DFT results

CuGaP₂S₆ monolayer, CuInP₂S₆ structure type, relaxed from a polar start, dipole pointing up by DFT (LDA) (remark: the same calculation in r2SCAN+rVV10 missed its lab check; another form is lower than the polar one) → height of the mobile cation above the layer's middle 1.321 Å